Computed values

MoO$_{2}$Br$_{2}$(ads) → MoO$_{2}$Br(ads) + Br(ads) on the Mo(110) surface / harmonic transition-state theory on rev-vdW-DF2 (remark: this method missed its lab check on barriers; it probably has a faster way to split) / log10(k$_{1}$/s⁻¹), forward step, T = 200 °C 9.7 / log10(k$_{1}$/s⁻¹), forward step, T = 300 °C 10.1 / log10(k$_{1}$/s⁻¹), forward step, T = 400 °C 10.5 / log10 of the reverse rate constant in s⁻¹ at 300 °C, per site at unit coverages 8.3 / common logarithm of the reaction probability per molecule striking the surface from the gas at 300 °C 0.0
amorphous-phase InGaZnO$_{4}$, O atom (bonded to 1 In, 1 Ga and 1 Zn; 3.35 Å from the defect) at an O vacancy (charge 0; the missing O was bonded to 2 In and 2 Zn; nearest metals In at 1.4 Å, Zn at 1.8 Å, In at 2.4 Å, Zn at 2.8 Å and In at 3.8 Å) / LAK on r²SCAN geometries (remark: such values missed their lab check; a learned potential made the glass) / C_Q(¹⁷O) 4.02 MHz
wurtzite beryllium oxide in P6$_{3}$mc, no. 186, $\mathrm{La_{Be}}$ / r2SCAN (remark: this charge state isn't settled) / nearest-neighbor La-O distance (charge state -3) 2.19 Å / Δr(La) from the lattice site, q = -3 0.32 Å
SrRh2Ge2 in I4/mmm, r2SCAN structure / r²SCAN+SOC + Boltzmann transport with a constant mean free path (remark: not checked against measurements) / orbital MR (B ⊥ I, Bλ = 100 T nm, three-axis average) 0.59 % / orbital MR (B ⊥ I, Bλ = 1000 T nm, three-axis average) 18 % / longitudinal orbital magnetoresistance Δρ/ρ at Bℓ = 100 T nm, averaged over three axes 0.11 % / longitudinal orbital magnetoresistance Δρ/ρ at Bℓ = 1000 T nm, averaged over three axes 3.7 %
gas-phase reaction SiH3Cl + HF → SiH2FCl + H2 / PBE0-D3(BJ) / ΔH(298 K) of reaction -115.4 kJ mol⁻¹ / entropy of reaction, ΔS$_{rxn}$ (T = 298 K, P = 1 bar) -13 J/(mol K)
electron-attachment-induced fragmentation of vapor-phase PH$_{2}$F into PHF⁻ and neutral H / r²SCAN-D4//ωB97X-D3(BJ) (remark: not checked against measurements) / thermodynamic threshold (T = 0 K) 2.27 eV
bixbyite indium oxide in Ia$\bar{3}$, no. 206, $\mathrm{Al_{i}}$, q = +3, defect density 1×10²⁰ cm⁻³, without phonon-carrier scattering / PBEsol (partly with r²SCAN force constants) + T-matrix and Boltzmann transport (remark: the same calculation in r2SCAN missed its lab check on dopants that give free carriers; the defect's scattering is probably a little low) / lattice thermal conductivity κ$_{L}$ at 300 K with the defect modeled as a massless force-constant perturbation 8.31 W/(m·K)
amorphous hydrogenated silicon nitride (SiN:H) with 20 atomic percent hydrogen (simulation cell Si$_{44}$N$_{62}$H$_{26}$), reaction Si-N + H2 → Si-H + H-N of one molecule with one Si-N bond, for one 1.8 Å Si–N linkage taken as typical, its attacked Si starting with 4 bonds to N and its outgoing N with 3 to Si at 113° and 140° to the linkage, once the molecule has reacted / r²SCAN+rVV10 (remark: the glass is a bond-switching model) / d(Si–N) between the attacked and leaving atoms 2.95 Å / separation between the Si under attack and the incoming molecule's attacking H 1.43 Å / H(attacking)–H(transferred) distance 2.53 Å / N···H distance (leaving atom to transferred atom) 1.02 Å